Calculated properties

tetragonal ZnRuTi₂ [P4/mmm], +2% [001] uniaxial strain; r²SCAN; mean transverse strain: -0.604 %
cubic Pb₃ZnTe₄ [P4̄3m]; HSE; volume: 42.7 Å³ per atom
L10 MnIr [P4/mmm], +2.25% [001] uniaxial strain; vdW-DF-C09; density of states within about 0.4 eV of the Fermi level: 1.119 states/eV per atom; largest spin moment on one atom: 2.538 μB
monoclinic ordered Ge₀.₈Sn₀.₁Si₀.₁ [Cm]; PET-OMAD-S (machine-learned potential); bulk modulus: 62 GPa